First-principles data

A neutral Li interstitial in NaIrS2 (space group P-3m1) (36-atom cell, from the pure elements) was studied in DFT (LDA) (remark: doubtful: it includes the strain energy of another functional's geometry), where its E_form equals 0.40 eV.